- orthorhombic Se4 Ta1 W1 (Pmma), 2D slab, layer count 1: r2SCAN+rVV10 cleavage energy E_cl 0.4 J m-2
- hexagonal Cl1 H1 O1 Sr1 (P63mc): MGGAC calculated width of the largest electronic gap close to E_F 6.253 eV, calculated occupied-unoccupied gap 6.253 eV